{"compound": "anti-Ruddlesden-Popper Bi2Ba4O", "method": "r²SCAN+rVV10", "bulk modulus B_0 [GPa]": 37}
{"compound": "fluorite-type nickel disilicide", "method": "LDA", "bulk modulus B_0 [GPa]": 168}